We ran r2SCAN on the (010) face of Ba5O6Sr (space group #12) (outermost layer Ba2O2, subsurface BaSrO2) and found that its surface energy is 0.83 J/m². When the (001) face of As3Cd2PSn2 (space group #5) (outermost layer a half-occupied layer of As, subsurface Cd) is calculated with r²SCAN+rVV10, the surface energy is 0.73 J/m².